DFT results

Formula & System & Method & Remark & Result \\
\hline
pristine NiAl(110) & reaction Hf(MeCp)2Me(OMe) → Hf(MeCp)2Me* + OMe* (Hf(MeCp)2Me(OMe) = methoxo(methyl)bis(methylcyclopentadienyl)hafnium), 0.92 nm² cell, gas at 10 Pa & transition-state theory on r2SCAN+rVV10 & this method missed its lab check on sticking probabilities; a lower path may exist; crowded by its periodic images; with estimated vibrations & log10 of the prefactor of the reaction from the adsorbed state in s⁻¹ (250 °C) 12.8; log10 of the rate constant of the reaction from the adsorbed state in s⁻¹ (250 °C) 1.4 \\
amorphous HfO₂ film surface with an areal OH density of 6.7/nm² & reaction O-H* + Hf(OiPr)4 → O-Hf(OiPr)3* + iPrOH (Hf(OiPr)4 = tetraisopropoxohafnium) at a full inhibitor layer of bis(dimethylamino)dimethylsilane (bound by SiMe2(NMe2)2 + H* → SiC4H12N* + C2H7N; 1.7 per nm²), 1.19 nm² cell, gas at 10 Pa & transition-state theory on r2SCAN+rVV10 & not checked against measurements; a surface atom is drawn up, over an unknown barrier; from a constrained structure, not a true saddle; one patch of a glass that a learned potential made; the top may be a constrained point on the way into the layer; with estimated vibrations & log10 of the reverse rate constant in s⁻¹ (250 °C) 8.8; log10 of the reaction probability per collision (250 °C) -12.4 \\
amorphous SiO₂ film surface with an areal OH density of 4.1/nm² & reaction OH* + Si(OH)(OtBu)3 → C12H27O4Si* + H2O (Si(OH)(OtBu)3 = tris(tert-butoxy)(hydroxy)silane) at a full inhibitor layer of (dimethylamino)trimethylsilane (bound by SiMe3(NMe2) + H* → SiC3H9* + C2H7N; 2.8 per nm²), less one molecule per cell,, 1.45 nm² cell, gas at 10 Pa & transition-state theory on optB88-vdW//r2SCAN+rVV10 & not checked against measurements; one patch of a glass that a learned potential made; the slab has a lower form; with estimated vibrations & Arrhenius activation energy of the reaction from the adsorbed state (250 °C) 1.47 eV; log10 of the rate constant of the reaction from the adsorbed state in s⁻¹ (250 °C) -1.7; log10 of the reverse rate constant in s⁻¹ (250 °C) 7.3; Arrhenius activation energy of desorption of the gaseous product (250 °C) 0.28 eV; log10 of the rate constant of desorption of the gaseous product in s⁻¹ (250 °C) 9.4; log10 of the reaction probability per collision (250 °C) -10.0 \\
amorphous MoO₃ slab with a surface OH density of 4.1 per nm², modeling the native oxide on molybdenum & reaction O-[C3H9Si]* + MoCl5 → O-MoCl4* + [C3H9Si]Cl at a full inhibitor layer of (dimethylamino)trimethylsilane (bound by SiMe3(NMe2) + H* → SiC3H9* + C2H7N; 2.7 per nm²), less one molecule per cell,, 1.46 nm² cell, gas at 10 Pa & transition-state theory on HSE06-D3(BJ)//r2SCAN+rVV10 & not checked against measurements; its electronic state is in doubt; may be too low, as electrons probably enter the slab's coarsely sampled conduction band; one patch of a glass that a learned potential made; with estimated vibrations & log10 of the rate constant of the reaction from the adsorbed state in s⁻¹ (400 °C) -9.6 \\
W (110), bare & reaction Hf(NMe2)4 → Hf(NMe2)3* + NMe2* (Hf(NMe2)4 = tetrakis(dimethylamido)hafnium) at a full inhibitor layer of CF3C2H4SH (bound by CF3C2H4SH → C3H4SF3* + ½ H2; 6.1 per nm²), less one molecule per cell,, 1.48 nm² cell, gas at 10 Pa & transition-state theory on r2SCAN+rVV10 & not checked against measurements; a surface atom is drawn up, over an unknown barrier; from a constrained structure, not a true saddle; the final products' energy is unknown; the reference layer relaxed to a lower form; with estimated vibrations & log10 of the net rate per site in s⁻¹, ignoring competing reactions (150 °C) -58.6; log10 of the net rate per site in s⁻¹, ignoring competing reactions (250 °C) -48.7; log10 of the net rate per site in s⁻¹, ignoring competing reactions (350 °C) -42.0 \\
Si(100)-(2×1), with one Cl on each dimer atom & MoOCl4 adsorbed, 1.18 nm² cell & transition-state theory on optB88-vdW//r2SCAN+rVV10 & not checked against measurements & log10 of the rate constant of molecular desorption in s⁻¹ (150 °C) 11.0; log10 of the rate constant of molecular desorption in s⁻¹ (250 °C) 12.1; log10 of the rate constant of molecular desorption in s⁻¹ (350 °C) 12.8 \\
Ru (0001), bare & reaction RuO4 → RuO3* + O* at a full inhibitor layer of 1-hexyne (bound by BuCCH → C6H9* + ½ H2; 6.3 per nm²), 1.57 nm² cell & optB88-vdW//r2SCAN+rVV10 & not checked against measurements; other bonds change too & reaction energy (from the separated reactants to the adsorbed products) 0.02 eV \\
amorphous Al₂O₃ film surface with an areal OH density of 7.2/nm² & reaction O-H* + MoO2(acac)2 → O-MoO2(acac)* + Hacac (MoO2(acac)2 = bis(acetylacetonato)dioxomolybdenum) at a full inhibitor layer of (dimethylamino)trimethylsilane (bound by SiMe3(NMe2) + H* → SiC3H9* + C2H7N; 2.7 per nm²), less one molecule per cell,, 1.11 nm² cell & r2SCAN+rVV10 & not checked against measurements; crowded by its periodic images; one patch of a glass that a learned potential made; the slab has a lower form & activation barrier (from the adsorbed state) 0.95 eV \\
Co (0001), bare & reaction Ru(EtCp)(dmpd) → C14H19Ru* + H* (by C-H scission; Ru(EtCp)(dmpd) = (2,4-dimethylpentadienyl)(ethylcyclopentadienyl)ruthenium), 0.84 nm² cell & r2SCAN+rVV10 & not checked against measurements & reaction energy (from the separated reactants to the adsorbed products, with the surface annealed) -2.20 eV \\
Cu (111), bare & reaction Ru(tmm)(CO)3 → Ru(tmm)(CO)2* + CO* (Ru(tmm)(CO)3 = tricarbonyl(trimethylenemethane)ruthenium) at a full inhibitor layer of imidazole (bound by imidazole → C3H3N2* + ½ H2; 6.1 per nm²), 1.48 nm² cell, gas at 10 Pa & transition-state theory on optB88-vdW//r2SCAN+rVV10 & not checked against measurements; a higher saddle may lie on the way; a surface atom is drawn up, over an unknown barrier; from a constrained structure, not a true saddle; with estimated vibrations & Arrhenius activation energy of the reaction from the adsorbed state (250 °C) 2.45 eV; log10 of the rate constant of the reaction from the adsorbed state in s⁻¹ (250 °C) -11.0; log10 of the forward rate per site in s⁻¹, ignoring the reverse reaction (250 °C) -20.0 \\
Mo (110), bare & reaction Al(iBu)3 → Al(iBu)2* + iBu* (Al(iBu)3 = triisobutylaluminium) at a full inhibitor layer of butanethiol (bound by BuSH → C4H9S* + ½ H2; 5.9 per nm²), 1.54 nm² cell, gas at 10 Pa & transition-state theory on r2SCAN+rVV10 & not checked against measurements; a surface atom is drawn up, over an unknown barrier; from a constrained structure, not a true saddle; its electronic state is in doubt; the inhibitors move aside, over an unknown barrier; with estimated vibrations & log10 of the prefactor of the reaction from the adsorbed state in s⁻¹ (250 °C) 11.9; log10 of the rate constant of the reaction from the adsorbed state in s⁻¹ (250 °C) -67.6 \\
(2×1)-reconstructed Si₀.₅Ge₀.₅(100) with each dimer atom capped by one Cl & reaction Cl* + PH2(tBu) → PH(tBu)* + HCl (PH2(tBu) = (tert-butyl)phosphine), 1.22 nm² cell, gas at 10 Pa & transition-state theory on rev-vdW-DF2//r2SCAN+rVV10 & this method missed its lab check on sticking probabilities; a lower, reacted state exists; one random arrangement of the alloy & Arrhenius activation energy of the reaction from the adsorbed state (250 °C) 0.71 eV; log10 of the rate constant of the reaction from the adsorbed state in s⁻¹ (250 °C) 6.6; log10 of the reverse rate constant in s⁻¹ (250 °C) 12.8; log10 of the reaction probability per collision (250 °C) -9.3 \\
hydroxylated monoclinic ZrO2(-111), with 4.5 bridging OH per nm² & reaction O-H* + Zr(NMe2)4 → O-Zr(NMe2)3* + HNMe2 (Zr(NMe2)4 = tetrakis(dimethylamido)zirconium) at a full inhibitor layer of aniline (bound by aniline + OH* → C6H6N* + H2O; 2.3 per nm²), less one molecule per cell,, 1.33 nm² cell & rev-vdW-DF2//r2SCAN+rVV10 & not checked against measurements; other bonds change too & transition-state energy (relative to the separated reactants) -1.61 eV; activation barrier (from the adsorbed state) -0.02 eV; shift of the transition-state energy by the inhibitor (inhibited less uninhibited surface, each at its best site) 0.39 eV; reaction energy (from the separated reactants to the adsorbed products) -1.79 eV; reaction energy (from the separated reactants to the separated products) -1.96 eV \\
hydroxylated hexagonal La2O3(0001), with 10.0 OH per nm² & MoF6 adsorbed, 1.20 nm² cell & r2SCAN+rVV10 & includes a surface proton's move; the slab has a lower form; the surface has many forms, and lower ones may exist & shortest distance from the molecule's Mo to the surface's O 1.76 Å; shortest distance from the molecule's F to the surface's La 2.55 Å; shortest distance from the molecule's F to the surface's H 1.76 Å; elongation of the molecule's most stretched Mo-F bond on adsorption 12 %; net Bader charge of the adsorbed molecule -0.82 e \\
β-Si₃N₄(0001) surface with 6.0 Cl atoms and 6.0 NH groups per nm² & reaction Cl* + Hf(NMe2)4 → NMe2* + HfCl(NMe2)3 (Hf(NMe2)4 = tetrakis(dimethylamido)hafnium), 1.50 nm² cell, gas at 10 Pa & transition-state theory on optB88-vdW//r2SCAN+rVV10 & not checked against measurements & log10 of the rate constant of desorption of the gaseous product in s⁻¹ (250 °C) 11.8 \\
bare cubic TaN(100), distorted & inhibitor layer of pyridine (bound by pyridine → C5H4N* + ½ H2), 1.54 nm² cell, 0.6 molecules per nm² & r2SCAN+rVV10 & its electronic state is in doubt; r2SCAN+rVV10's magnetism here may be an artefact & mean length of the C-Ta bonds to the surface 2.22 Å; mean length of the N-Ta bonds to the surface 2.20 Å; mean Bader charge of a molecule's largest adsorbed fragment -0.65 e; change in the cell's dipole moment from the uninhibited surface (positive if its positive end points outward) 0.25 e Å \\
rutile SnO₂(110) with 4.7 nm⁻² terminal OH and 4.7 nm⁻² bridging OH & reaction O-H* + HfCp(NMe2)3 → O-Hf(C5H5)(NMe2)2* + HNMe2 (HfCp(NMe2)3 = (cyclopentadienyl)tris(dimethylamido)hafnium), 1.29 nm² cell & optB88-vdW//r2SCAN+rVV10 & not checked against measurements; sensitive to the slab's thickness & reaction energy (from the separated reactants to the adsorbed products) -1.64 eV; reaction energy (from the separated reactants to the separated products) -1.18 eV; reaction energy (from the separated reactants to the separated products, with the surface annealed) -1.22 eV; desorption energy of the gaseous product 0.45 eV \\
pristine TiN(100) & reaction GaMe3 → C3H8Ga* + H* (by C-H scission, on the surface's metal atoms; GaMe3 = trimethylgallium) at a full inhibitor layer of aniline (bound by aniline → C6H6N* + ½ H2; 4.5 per nm²), 1.78 nm² cell, gas at 10 Pa & transition-state theory on optB88-vdW//r2SCAN+rVV10 & not checked against measurements; assumes that the H is carried off; from a constrained structure, not a true saddle; other bonds change too; with estimated vibrations & log10 of the net rate per site in s⁻¹, ignoring competing reactions (150 °C) -19.8; log10 of the net rate per site in s⁻¹, ignoring competing reactions (250 °C) -16.4; log10 of the net rate per site in s⁻¹, ignoring competing reactions (350 °C) -14.1 \\
OH-terminated wurtzite ZnO(0001) with a bridging hydroxyl density of 5.6 nm⁻² & reaction Ru(EtCp)2 → Ru(EtCp)* + EtCp* (Ru(EtCp)2 = bis(ethylcyclopentadienyl)ruthenium) at a full inhibitor layer of aniline (bound by aniline + OH* → C6H6N* + H2O; 4.9 per nm²), less one molecule per cell,, 1.44 nm² cell, gas at 10 Pa & transition-state theory on HSE06-D3(BJ)//r2SCAN+rVV10 & not checked against measurements; a structure isn't fully relaxed; a surface atom is drawn up, over an unknown barrier; from a constrained structure, not a true saddle; the final products' energy is unknown; the polar slab has an unscreened field; with estimated vibrations & log10 of the net rate per site in s⁻¹, ignoring competing reactions (150 °C) -101.9; log10 of the net rate per site in s⁻¹, ignoring competing reactions (250 °C) -82.6; log10 of the net rate per site in s⁻¹, ignoring competing reactions (350 °C) -69.4 \\
a-WO₃ with 4.1 OH/nm² (W native oxide model) & reaction C2H5O* + H2O → EtOH + OH* at a full inhibitor layer of ethanol (bound by EtOH + OH* → C2H5O* + H2O; 3.4 per nm²), 1.46 nm² cell, gas at 10 Pa & transition-state theory on HSE06-D3(BJ)//r2SCAN+rVV10 & r2SCAN+rVV10 missed its lab check on layers' densities and losses; a lower path may exist; one patch of a glass that a learned potential made; the loss may only thin the layer & log10 of the net rate per site in s⁻¹, ignoring competing reactions (150 °C) -11.8; log10 of the net rate per site in s⁻¹, ignoring competing reactions (250 °C) -9.0; log10 of the net rate per site in s⁻¹, ignoring competing reactions (350 °C) -7.0; log10 of the net rate per site in s⁻¹, ignoring competing reactions (450 °C) -5.5 \\
Cu₂O(100), 5.6 bridging OH per nm², as native-oxide model for Cu, with O-MoOF₃* from MoOF₄ + O-H* → O-MoOF₃* + HF & reaction MoOF3* + H2 → MoHF3(OH)*, 1.43 nm² cell, gas at 10 Pa & transition-state theory on HSE06-D3(BJ)//r2SCAN+rVV10 & not checked against measurements; its electronic state is in doubt; the precursor's own reaction is doubtful; the product can fall back, so it assumes a further step that takes 1 s; with estimated vibrations & log10 of the net rate per site in s⁻¹, ignoring competing reactions (150 °C) -24.6; log10 of the net rate per site in s⁻¹, ignoring competing reactions (250 °C) -22.2; log10 of the net rate per site in s⁻¹, ignoring competing reactions (350 °C) -20.5; log10 of the net rate per site in s⁻¹, ignoring competing reactions (450 °C) -19.3 \\
(0001) surface of wurtzite CoO bearing 5.7 bridging OH groups per square nanometre, representing cobalt native oxide & reaction C6H11O* + H2 → C6H12O + H* at a full inhibitor layer of 3-hexyne (bound by hexyne + H* → C6H11*; 2.8 per nm²), 1.40 nm² cell & optB88-vdW//r2SCAN+rVV10 & r2SCAN+rVV10 missed its lab check on layers' densities and losses; this method nearly closes the oxide's gap & activation barrier (from the adsorbed state) 1.05 eV; transition-state energy (relative to the separated reactants) 0.97 eV; reaction energy (from the separated reactants to the adsorbed products) 0.91 eV; reaction energy (from the separated reactants to the separated products) 1.84 eV; reaction energy (from the separated reactants to the separated products, with the surface annealed) 1.44 eV; desorption energy of the gaseous product 0.93 eV \\
Rh (111), bare & reaction C4H9S* → C4H8 + SH* at a full inhibitor layer of butanethiol (bound by BuSH → C4H9S* + ½ H2; 7.0 per nm²), 0.99 nm² cell & rev-vdW-DF2//r2SCAN+rVV10 & r2SCAN+rVV10 missed its lab check on layers' densities and losses; a higher saddle may lie on the way; a lower path may exist; its electronic state is in doubt; r2SCAN+rVV10's magnetism here may be an artefact & activation barrier 2.28 eV \\